Calculated properties

Within r2SCAN0, Zn5PbS3Se3 (space group Cm) (on the lattice of PbCd5S3Se3) is found to have a calculated lowest direct bandgap of 3.401 eV.

Within GGA-PBEsol, Nb4AsP3 (space group Cc) (Cc order with 38% unlike pairs) (remark: doubtful: it includes the strain energy of another functional's geometry) is found to have an energy relative to the C2 ordering of -5.137 meV per atom.

LiMg2Tl (space group Fm-3m) was studied in DFT-LDA, where its D(E) averaged from about 0.2 eV below to about 0.2 eV above EF equals 0.288 states/eV per atom and its average Fermi velocity equals 7.167 10⁵ m/s.

AgSn2 (space group P6/mmm) (at 6 GPa) was studied in GGA-PBE, where its V/N equals 22.7 Å³/atom.

Within GGA-PBEsol, ZrP2S6 (space group Fdd2) (+2.4% biaxial strain in the (100) plane, other dimensions held) is found to have a calculated lowest direct bandgap of 2.026 eV.

Within RPBE, chalcopyrite-type zinc silicon phosphide (on the lattice of ZnGeP2) is found to have a calculated lowest direct bandgap of 1.595 eV. In experiments on unstrained ZnSiP2 (I-42d), the smallest direct gap is 2.96 eV (300 K, electroreflectance).

MgSnO2 (space group P21/m) was studied in PBE0@PBE, where its calculated band gap equals 3.28 eV.

Al4GaBN6 (space group P3m1) was studied in GGA-PBEsol, where its crystallographic density Dx equals 3.813 g/cc, its nearest-neighbor distance averaged over all atoms equals 1.811 angstrom, its a-axis length equals 3.042 angstrom, its c lattice constant equals 14.81 angstrom and its mean distance between the gallium site and the 4 closest atoms equals 1.904 angstrom.